Calculated properties

Compound	Symmetry	System	Method	Remark	Result
amorphous In2O3	-	metal with a share of the trapped electrons at an O vacancy (charge 0)	HSE06 on r2SCAN geometries	such values missed their lab check, which had only other elements; a learned potential made the glass; most sites may ionize in a larger cell; some sites aren't minima in HSE06; some sites include a lasting rearrangement of the glass	size of the quadrupole coupling C_Q of ¹¹⁵In (mean over the 6 sites where it's bonded to 5 O) 206 MHz
wurtzite AlN with Zn on 25% of the cation sites and Ge on 25% of the cation sites	-	stress-free, one quasi-random Al24Zn12Ge12N48 cell, single domain	r²SCAN	not checked against measurements	piezoelectric constant e33 0.90 C/m²; piezoelectric constant e31 -0.43 C/m²; piezoelectric constant e15 -0.29 C/m²; piezoelectric constant e31,f of a clamped film -0.66 C/m²
gas-phase reaction AsPhCl2 → AsCl2 + Ph	-	-	r2SCAN-D4//PBE0-D3(BJ)	not checked against measurements	bond dissociation enthalpy at 298 K 276.1 kJ/mol
β-Si3N4	No. 176	interstitial Si, charge -1, spin 1/2, about Cs symmetry, nucleus: Si with 4 N at 1.72 to 1.80 Å, 2.84 Å from the atom with the most spin, mean of 2 alike	HSE	the isotropic part lacks core polarization	principal ²⁹Si hyperfine value (smallest in size) -5.83 MHz; principal ²⁹Si hyperfine value (middle in size) -6.62 MHz; principal ²⁹Si hyperfine value (largest in size) -7.51 MHz
gas-phase dissociative electron attachment e⁻ + Al(allyl) → Al⁻ + allyl	-	-	ωB97M-V//ωB97X-D3(BJ)	not checked against measurements	thermochemical threshold energy at 0 K 2.43 eV
one N atom replacing one O atom in amorphous In-Ga oxide (In:Ga atomic ratio 1:2)	-	at an O site originally bonded to Ga at 1.85 Å, In at 2.12 Å, In at 2.19 Å, Ga at 2.21 Å, Fermi level at the conduction band minimum, against ½N2 and ½O2	DD-PBE0	a learned potential made the glass; not checked against measurements, and a related check on crystals missed; a single hole may be bound too weakly; one site in one model; a lower form of another sort isn't counted	formation energy (charge 0) 5.75 eV
epitaxial Ir strained to the in-plane lattice of Mo(100)	-	2-ML overlayer	r2SCAN+rVV10	the slab's magnetism may be an artefact	work function 4.97 eV; shortest distance from the first layer to substrate Mo 2.57 Å; Bader charge per atom of the first layer -0.51 e; magnitude of the top layer's Hirshfeld spin moment per atom 0.04 μB; top layer's d-band centre relative to the Fermi level -1.84 eV
amorphous In-Ga-Zn-O (In:Ga:Zn = 1:3:6)	-	In atom (bonded to 5 O; 3.35 Å from the defect) at an O vacancy holding one H (charge -1; as H on metal; the missing O was bonded to 1 In, 1 Ga and 1 Zn; nearest metals Ga at 2.1 Å, Zn at 2.3 Å, Zn at 3.1 Å, In at 3.4 Å and Zn at 3.5 Å)	r²SCAN	such values missed their lab check, which had only other elements; a learned potential made the glass; it may ionize in a larger cell; metals trap two of the electrons, and in HSE06 such forms are almost never as stable as charge +1	quadrupole coupling C_Q of ¹¹⁵In 260 MHz; field-gradient asymmetry η 0.58
clean NiSi(010) surface (indexed in Pnma with b as the shortest axis)	-	surface Ni atom (bonded to 5 Si, and to C and Al of the adsorbate; 0.2 Å above the adsorbate-free surface's top heavy atom) beside intact adsorbed AlMe3, adsorbate coverage of 0.89 per nm²	PBEsol ΔSCF on r2SCAN+rVV10 geometries	its lab check passed, but had no case like this; the thin slab distorts; the surface is metastable, as it has a lower form; at best metastable, as a reacted form is lower	core-level Ni 2p3/2 binding-energy shift (relative to the substrate's own line) -0.69 eV
an adlayer of SiH3 on Si-terminated TaSi2(10-12)	-	1.53 nm² cell	RPBE//rev-vdW-DF2	not checked against measurements	mean formation energy per adsorbate (0.7 per nm², against SiH4(g) and H2(g)) -0.38 eV; mean formation energy per adsorbate (2.6 per nm², against SiH4(g) and H2(g)) -0.38 eV; mean formation energy per adsorbate (3.9 per nm², against SiH4(g) and H2(g)) -0.33 eV; mean formation energy per adsorbate (5.2 per nm², against SiH4(g) and H2(g)) -0.26 eV
reaction Rh(MeCp)(chd)(g) → Rh(s) + cyclo[C(CH2)CHCHCHCH](g) + C6H6(g) + 3/2 H2(g)	-	chd: 1,3-cyclohexadiene	CCSD(T) with measured sublimation enthalpies	-	reaction enthalpy at 298 K 1.07 eV
rutile TiO2 supercell (12 formula units) containing 1 oxygen vacancy and 2 Gd substituting for Ti	-	lowest-energy config. found, stress = 0, SG P1, ideal rutile axes, a ≤ b	GGA-PBEsol	not checked against measurements; the rutile cell is partly reconstructed; the rutile cell can't hold a distortion that may lower it; the cell is polar, so this may be a frozen ferroelectric's response; undoped rutile TiO2 comes out much too soft; includes local shifts around the defects	ionic polarization from formal charges 12.6 μC/cm²
an O vacancy near the interface of amorphous Al2O3 on amorphous InGaZnO4	-	1.5 Å into the amorphous InGaZnO4 from interface 1, at a site bonded to 1 Ga + 2 In	HSE	one site in one model; one charge is only metastable; the glass itself may hold the carrier; a nearby site is lower; a lower state of another sort isn't counted; the carrier is trapped on other atoms nearby; a lower structure may be missing; this method missed its lab check; includes rebonding	vertical level above valence band of amorphous InGaZnO4 (charge +1 to +2) 1.50 eV; relaxation energy after the vertical transition (charge +1 to +2) 1.28 eV; mass-weighted displacement ΔQ between the charge states (+2/+1) 13.1 amu^½ Å
B occupying Si sites at the coincidence-lattice interface of B20-structured CoSi(001) against Ti-terminated TiN(111)	-	1 solute per 1.15 nm², 6:15 surface unit cell match, twist angle 0°, TiN strain 1.5% and -2.4%	r²SCAN	not checked against measurements; an idealized interface, with no sites tried inside the TiN; the host has moments that may be an artifact; the interface was relaxed in a higher electronic state	segregation energy from a substitutional site in bulk CoSi (negative if bound) (most stable site) -1.21 eV
free pair of neutral yttrium and lanthanum atoms	-	lowest of the calculated electronic states	scalar-relativistic r2SCAN	-	energy of the next electron configuration found above the lowest (1.8 Å apart) 0.28 eV; energy of the next electron configuration found above the lowest (2 Å apart) 0.02 eV; energy of the next electron configuration found above the lowest (2.2 Å apart) 0.20 eV; energy of the next electron configuration found above the lowest (2.4 Å apart) 0.02 eV
CH3CH(CH3)NCCH3(a) → CH3C(CH3)NCCH3(a) + H(a) on the Si-terminated (111) face of CoSi2	-	-	r2SCAN+rVV10//rev-vdW-DF2	the same calculation in rev-vdW-DF2 missed its lab check	activation barrier from the adsorbed reactant 1.40 eV
amorphous InGaZnO4 of low density (5.53 g/cm³)	-	O atom (bonded to 2 In and 1 Zn; 2.88 Å from the defect) at interstitial H (charge +1; as a hydroxyl; nearest metals Zn at 2.5 Å, Zn at 2.5 Å, In at 2.8 Å, Zn at 3.4 Å and In at 3.5 Å)	HSE06 on r2SCAN geometries	such values missed their lab check; a learned potential made the glass	quadrupole coupling C_Q of ¹⁷O 5.26 MHz
a-SiO2 with a surface OH coverage of 4.1 per nm²	-	ZrCl4 adsorbed on a full inhibitor layer of (dimethylamino)trimethylsilane (bound by SiMe3(NMe2) + H* → SiC3H9* + C2H7N; 2.8 per nm²), 1.45 nm² supercell, gas pressure 10 Pa	transition-state theory on rev-vdW-DF2//r2SCAN+rVV10	not checked against measurements; one patch of a glass that a learned potential made; the slab has a lower form; with estimated vibrations	log10 of the equilibrium fractional coverage by the intact molecule, ignoring reactions (250 °C) -9.2
MoO2 on O/Mo(110) at an O precoverage of 10.7 atoms/nm²	-	1.12 nm² surface supercell	rev-vdW-DF2	this method missed its lab check on clean surfaces; the layer rearranges into a higher form than its reference, and a lower one may exist; the layer has a lower arrangement that the search missed	adsorption energy (negative if bound) -4.23 eV
gas-phase reaction SiH3Br → SiH2 + HBr	-	-	ωB97M-V//PBE0-D3(BJ)	not checked against measurements; the saddle lies below the separated products	activation enthalpy at 298 K (one step) 288.7 kJ/mol; Gibbs energy of activation at 298 K and 1 bar (one step) 280 kJ/mol; Gibbs energy of activation at 500 K and 1 bar (one step) 274 kJ/mol; Gibbs energy of activation at 700 K and 1 bar (one step) 269 kJ/mol
vacancy-compensated Yb-doped Pca2₁ HfO2, Yb on 18.8% of cation sites and vacancies on 4.69% of O sites	-	relaxed lattice parameters and positions (zero stress), one Hf26Yb6O61 SQS, no configurational averaging	r²SCAN	not checked against measurements; the polar phase is strongly distorted; a more distorted form of the stress-free polar phase is lower	lattice constant a 5.216 Å; lattice constant b 5.084 Å; lattice constant c 5.134 Å
bare TiSi2 (001) substrate (C54 phase)	-	S atom (in F3S; bonded to 3 F, and to Si of the surface) of reacted SF6 (split into F3S (on Si) and 3 × F (on Ti)), adsorbate coverage of 0.64 per nm²	r2SCAN+rVV10	the thin slab distorts; the surface is metastable, as it has a lower form; other products may be lower	shortest bond length S-F 1.58 Å; longest bond length S-F 1.73 Å; bond length S-Si (to the surface) 2.52 Å; height above the adsorbate-free surface's top heavy atom 2.7 Å
polar orthorhombic (Pca21) HfO2	-	(011) film at +1% biaxial strain, uniform polarization reversal through the tetragonal structure	r2SCAN+rVV10	the tetragonal structure is no minimum here, so the path may pass by others	volume per cation site (at the transition state) 33.63 Å³; calculated band gap (at the transition state) 5.3 eV
zinc-blende GaSb	-	Mg dopant on a Ga site, q = -1, n_def = 1 × 10²⁰ cm⁻³, no scattering by free carriers	HSE06 (partly with r2SCAN force constants) + T-matrix and Boltzmann transport	the same calculation in r2SCAN missed its lab check on dopants that give free carriers; the defect's scattering is probably a little low	mean phonon-defect scattering rate from the force-constant change alone (0.5 THz) 0.062 ns⁻¹; mean phonon-defect scattering rate from the force-constant change alone (1 THz) 1.7 ns⁻¹; mean phonon-defect scattering rate from the force-constant change alone (1.5 THz) 55 ns⁻¹; mean phonon-defect scattering rate from the force-constant change alone (2 THz) 41 ns⁻¹; mean phonon-defect scattering rate from the force-constant change alone (3 THz) 3.8 ns⁻¹
[LaCl(H2O)7]²⁺ dissolved in water	-	SAPR coordination, 2S+1 = 1	ωB97M-V/SMD//B3LYP-D4 with 12 explicit outer waters	a species may have a lower form	total intrinsic atomic orbital charge on the outer waters 0.56 e
cyclo[CH(SiH)CHCHCHCH](a) → Cp(a) + SiH(a) step on a Mo3Si(110) slab with Si termination	-	-	rev-vdW-DF2	-	Si-C distance in the transition state (breaking bond) 2.58 Å; magnitude of the transition state's imaginary frequency (rigid slab) 74 cm-1; net Bader charge on the adsorbate in the transition state -0.38 e; zero-point correction to the forward barrier -0.04 eV
amorphous In-Ga-Zn oxide (In:Ga:Zn = 3:1:1)	-	Zn atom (neighbours O at 1.91, 1.97, 1.99 and 2.03 Å; nearest metal Ga at 2.89 Å), defect-free, quenched sample 1	LAK ΔSCF on r2SCAN geometries	not checked against measurements; a learned potential made the glass	core-level Zn 2p binding-energy shift (relative to its element's mean in the defect-free film) -0.15 eV
Si–O bond scission in SiF3-OSiH3, a molecular model of SiO2, via acidic hydrolysis with H3O⁺ in water	-	3 additional explicit water molecules, 1 M etchant, associative mechanism	ωB97M-V/C-PCM//B3LYP-D4	this method missed its lab check; probably too high, as the hydronium must stay beside the bond	Gibbs energy of the reactant complex relative to the separated reactants (25 °C) 43.0 kJ/mol; Gibbs energy of the first transition state relative to the separated reactants (Si-O forms and H transfer, 25 °C) 68.8 kJ/mol; Gibbs energy of the first intermediate relative to the separated reactants (adduct, 25 °C) 69.4 kJ/mol; Gibbs energy of the second transition state relative to the separated reactants (H transfer, 25 °C) 93.6 kJ/mol; Gibbs energy of the second intermediate relative to the separated reactants (adduct, 25 °C) 81.6 kJ/mol; Gibbs energy of the third transition state relative to the separated reactants (H transfer, 25 °C) 74.9 kJ/mol
the reaction RuF2* + H* → RuF* + HF* on Al-terminated RuAl(100)	-	-	RPBE//rev-vdW-DF2	this method puts whole depositions too far uphill	reaction energy (each species adsorbed separately) 1.19 eV
CoAl	No. 221	F_i diffusion	r2SCAN+rVV10 + harmonic transition-state theory on rescaled r2SCAN geometries and vibrations	not checked against measurements; run without spin, though r2SCAN would give the crystal moments; most of the impurity would be trapped at vacancies, so a measured diffusivity would be lower	log10 of the diffusivity in m²/s (100 °C) -10.0; log10 of the diffusivity in m²/s (400 °C) -8.7; log10 of the diffusivity in m²/s (800 °C) -8.0; activation energy of diffusion (Arrhenius slope at 400 °C) 0.23 eV; log10 of the diffusion prefactor D0 in m²/s (400 °C) -6.9
decomposition of surface-bound NH2N to surface-bound NHN and hydrogen adatom on W(110)	-	-	rev-vdW-DF2	-	N-H distance in the transition state (breaking bond) 1.42 Å; magnitude of the transition state's imaginary frequency (rigid slab) 1392 cm-1; net Bader charge on the adsorbate in the transition state -1.12 e; zero-point correction to the forward barrier -0.22 eV
SiH2I2/α-Al2O3(0001) adsorption system, bare surface	-	non-dissociative adsorption, θ = 0.73 nm⁻²	rev-vdW-DF2//r2SCAN+rVV10	not checked against measurements; at best metastable, as a reacted form is lower in r2SCAN+rVV10	adsorption energy (negative if bound) -1.27 eV